First-principles data

At the harmonic transition-state theory on rev-vdW-DF2 level, H2_ads + F_ads -> HF_ads + H_ads on Ti5Si3(0001) (mixed Si/Ti-terminated) (remark: this method missed its lab check on barriers; the program warned about an electronic state; a much lower path may exist) shows a common logarithm of the rate constant of the forward reaction in s⁻¹ per site, at 200 °C and unit coverages of -17.0, a common logarithm of the rate constant of the forward reaction in s⁻¹ per site, at 300 °C and unit coverages of -11.8, a common logarithm of the rate constant of the forward reaction in s⁻¹ per site, at 400 °C and unit coverages of -8.2 and a 300 °C reverse rate constant per site at unit coverages, log10(k/s⁻¹) of -2.2.
At the r2SCAN + Boltzmann transport with a constant mean free path level, C15 LaPt2 (Fd-3m) (r2SCAN structure) (remark: this method missed its lab check) shows a normal Hall coefficient at 295 K (low field, negative for n-type conduction) of 17.4 ×10⁻¹⁰ m³/C.